With rev-vdW-DF2, we obtain for interstitial N in the subsurface of Si-terminated tetragonal MoSi2(112) (weakest-bound N at 4.8 atoms/nm² (4/cell), most stable subsurface site at depth ≤ 2.15 Å, others still adsorbed) a nearest N–Mo separation of 2.17 Å.